## BH2F* → BHF* + H* on Mo(110)
harmonic transition-state theory on r²SCAN+rVV10//rev-vdW-DF2 results
remark: the same calculation in rev-vdW-DF2 missed its lab check on barriers
log10 of the reverse rate constant in s⁻¹ at 300 °C, per site at unit coverages: 8.7
log10 of the reaction probability per incident gas molecule at 300 °C: 0.0

## Si2=N• dangling bond near the Si3N4/polar Al0.25Ga0.75N interfaces, 3.3 Å into the amorphous Si3N4 from interface 1, the metal face, (0001), of Al0.25Ga0.75N against Si3N4
DFT-HSE06 results
remark: one site in one model; this method missed its lab check
isotropic 14N hyperfine splitting constant of the atom bearing the most spin density, in the 0 charge state: 25.1 MHz

## indium zinc oxide (amorphous, 1 In per 2 Zn), O atom (bonded to 2 In and 2 Zn; 3.27 Å from the defect) at an O vacancy (charge 0; the missing O was bonded to 2 In and 2 Zn; nearest metals In at 1.5 Å, Zn at 1.9 Å, In at 2.6 Å, Zn at 3.0 Å and Zn at 3.0 Å)
DFT-r2SCAN results
remark: such values missed their lab check; a learned potential made the glass
¹⁷O NMR quadrupolar coupling parameter C_Q: -3.16 MHz
ηQ: 0.77

## C54-TiSi2, Ti vacancy adjacent to Ta incorporated on the Ti sublattice, minimum-energy geometry along the jump path
RPBE results
remark: a rival form or path lies close; not checked against measurements
lowest principal elastic dipole moment (positive sign: defect expands the lattice): -4.0 eV
middle principal value of the elastic dipole tensor Pij (positive = expands the crystal): -1.5 eV
highest principal component of the elastic dipole tensor, P_max (positive for expansion of the host): -1.2 eV